- amorphous Si₃N₄ film surface with NH₂ and NH site densities of 4.3 and 4.3 nm⁻², respectively, Mo(C6H6)2 adsorbed on a full inhibitor layer of acetic acid (bound by AcOH + NH2* → C2H3O2* + NH3; 4.3 per nm²), less one molecule per cell,, cell footprint 1.16 nm²: transition-state theory on rev-vdW-DF2//r2SCAN+rVV10 (remark: not checked against measurements; a structure isn't fully relaxed; one patch of a glass that a learned potential made; the slab has a lower form; with estimated vibrations) Arrhenius Ea for molecular desorption at 250 °C 0.61 eV, log10(k_des/s⁻¹) for molecular desorption at 150 °C 9.1, log10(k_des/s⁻¹) for molecular desorption at 250 °C 10.5, log10(k_des/s⁻¹) for molecular desorption at 350 °C 11.4
- a-SiO₂ (4.1 OH/nm²), MoO2Cl2 adsorbed on a full inhibitor layer of ethanol (bound by EtOH + OH* → C2H5O* + H2O; 3.4 per nm²), less one molecule per cell,, cell footprint 1.45 nm²: transition-state theory on optB88-vdW//r2SCAN+rVV10 (remark: not checked against measurements; one patch of a glass that a learned potential made; the slab has a lower form; with estimated vibrations) Arrhenius Ea for molecular desorption at 400 °C 0.72 eV, log10(k_des/s⁻¹) for molecular desorption at 250 °C 10.4, log10(k_des/s⁻¹) for molecular desorption at 400 °C 12.0, log10(k_des/s⁻¹) for molecular desorption at 550 °C 13.0
- clean tungsten (110) surface, Mo(C6H6)2 adsorbed on a full inhibitor layer of butanethiol (bound by BuSH → C4H9* + S* + ½ H2; 2.7 per nm²), less one molecule per cell,, cell footprint 1.48 nm²: transition-state theory on optB88-vdW//r2SCAN+rVV10 (remark: not checked against measurements; a structure isn't fully relaxed; the inhibitors move aside, over an unknown barrier; with estimated vibrations) Arrhenius Ea for molecular desorption at 250 °C 2.90 eV, log10(k_des/s⁻¹) for molecular desorption at 150 °C -17.0, log10(k_des/s⁻¹) for molecular desorption at 250 °C -10.4, log10(k_des/s⁻¹) for molecular desorption at 350 °C -5.9
- clean ruthenium (0001) surface, butyl(dimethylamino)dimethylsilane adsorbed, cell footprint 1.01 nm²: transition-state theory on rev-vdW-DF2//r2SCAN+rVV10 (remark: this method missed its lab check on desorption; crowded by its periodic images) Arrhenius Ea for molecular desorption at 250 °C 1.40 eV, log10(k_des/s⁻¹) for molecular desorption at 150 °C 3.5, log10(k_des/s⁻¹) for molecular desorption at 250 °C 6.7, log10(k_des/s⁻¹) for molecular desorption at 350 °C 8.9, log10(k_des/s⁻¹) for molecular desorption at 450 °C 10.4